- the gas-phase ligand exchange WOF4 + Zn(C2H5)2 → WO(C2H5)F3 + Zn(C2H5)F: ωB97X-D3(BJ) ΔS of reaction at 1 bar and 298 K 3.6 J/(mol K), vibrational zero-point term in ΔrH 1.5 kJ/mol
- gas-phase reaction Hf(CH3O)3Cp + B(OH)(OSiH3)2 → Hf(OB(OSiH3)2)(CH3O)2Cp + CH3OH, second reactant: a molecular model of boron's hydroxyl; surface modeled: silica: ωB97X-D3(BJ) ΔS of reaction at 1 bar and 298 K -35.3 J/(mol K), vibrational zero-point term in ΔrH 0.0 kJ/mol
- gas-phase Cl/N(CH3)2 exchange between MoCl4 and Al(N(CH3)2)3 yielding Mo(N(CH3)2)Cl3 and Al(N(CH3)2)2Cl: ωB97X-D3(BJ) ΔS of reaction at 1 bar and 298 K 33.9 J/(mol K), vibrational zero-point term in ΔrH 0.8 kJ/mol
- VOCl3 + SiH4 → VO(SiH3)Cl2 + HCl (silylation, gas phase): ωB97X-D3(BJ) (remark: a species has a lower, rearranged form) ΔS of reaction at 1 bar and 298 K 22.0 J/(mol K), vibrational zero-point term in ΔrH -3.4 kJ/mol
- gas-phase abstraction Ni(acac)2 + CH3 → Ni(CH3C(O)CHC(CH2)O)(acac) + CH4, acac: acetylacetonate: ωB97X-D3(BJ) (remark: a ground state's spin is unsure) ΔS of reaction at 1 bar and 298 K -9.4 J/(mol K), vibrational zero-point term in ΔrH 4.9 kJ/mol
- metathesis reaction TaBr5 + Zn(C2H5)2 → Ta(C2H5)Br4 + Zn(C2H5)Br in the gas phase: ωB97X-D3(BJ) ΔS of reaction at 1 bar and 298 K 3.8 J/(mol K), vibrational zero-point term in ΔrH 2.7 kJ/mol
- metathesis reaction WF6 + SiH2I2 → WF5I + SiH2FI in the gas phase: ωB97X-D3(BJ) ΔS of reaction at 1 bar and 298 K 21.1 J/(mol K), vibrational zero-point term in ΔrH 0.1 kJ/mol
- protolytic cleavage of a ligand from Rh(CH2CHCH2)3 by (CH3)3CNH2 yielding Rh((CH3)3CNH)(CH2CHCH2)2 and CH3CHCH2 in the gas phase: ωB97X-D3(BJ) ΔS of reaction at 1 bar and 298 K 14.0 J/(mol K), vibrational zero-point term in ΔrH -6.0 kJ/mol